First-principles data

Co4Pd3 (C2/m, no. 12), (100) slab, t_film = 10.4 Å; DFT (PBEsol); average distance from each atom to its closest neighbor 2.460 Å; z_max − z_min of the slab's atomic positions 9.905 Å; closest atom–atom distance 2.372 Å
FeB-type TiSi, (100) slab, t_film = 6.5 Å; DFT (PBEsol); average distance from each atom to its closest neighbor 2.431 Å; z_max − z_min of the slab's atomic positions 4.811 Å; closest atom–atom distance 2.368 Å
InAlPSb (P3m1, no. 156), (11-20) slab, t_film = 8.5 Å; DFT (PBE); average distance from each atom to its closest neighbor 2.515 Å; z_max − z_min of the slab's atomic positions 7.717 Å; closest atom–atom distance 2.352 Å
HfTiS2Se2 (Cm, no. 8), isolated sheet, 1 layer thick; PBE+D3(BJ); average distance from each atom to its closest neighbor 2.494 Å; distance between the outermost atomic planes 3.199 Å; unit-cell parameter a 3.556 Å; cell parameter along the b axis 6.158 Å
bct In, (101) slab, t_film = 8.3 Å; DFT (PBE); average distance from each atom to its closest neighbor 3.295 Å; z_max − z_min of the slab's atomic positions 5.496 Å
Zn5S2Se2Te (I-4m2, no. 119), (100) slab, t_film = 4.0 Å; DFT (PBE); average distance from each atom to its closest neighbor 2.357 Å; z_max − z_min of the slab's atomic positions 3.419 Å; closest atom–atom distance 2.262 Å
ordered Cd0.5Mg0.5Cl2 (C2/m, no. 12), isolated sheet, 5-layer slab; PBE+D3(BJ); average distance from each atom to its closest neighbor 2.542 Å; distance between the outermost atomic planes 26.33 Å; average spacing between neighboring layers 5.865 Å
TaAl12 (Im-3, no. 204), (001) slab, t_film = 11.5 Å; DFT (PBE); average distance from each atom to its closest neighbor 2.740 Å; z_max − z_min of the slab's atomic positions 10.16 Å; closest atom–atom distance 2.642 Å
ordered Cd0.5Zn0.5S (P3m1, no. 156), (11-20) slab, t_film = 7.9 Å; DFT (PBEsol); average distance from each atom to its closest neighbor 2.347 Å; z_max − z_min of the slab's atomic positions 6.642 Å; closest atom–atom distance 2.234 Å
SrPb (Cmcm, no. 63), (010) slab, t_film = 6.2 Å; DFT (PBE); average distance from each atom to its closest neighbor 3.358 Å; z_max − z_min of the slab's atomic positions 3.086 Å; closest atom–atom distance 3.205 Å
NbTe4 (P4/mcc, no. 124), (110) slab, t_film = 18.4 Å; DFT (PBEsol); average distance from each atom to its closest neighbor 2.835 Å; z_max − z_min of the slab's atomic positions 17.79 Å; closest atom–atom distance 2.749 Å
Y2O3 (R-3c, no. 167), (0001) slab, t_film = 10.0 Å; DFT (PBEsol); average distance from each atom to its closest neighbor 2.157 Å; z_max − z_min of the slab's atomic positions 8.555 Å; closest atom–atom distance 2.055 Å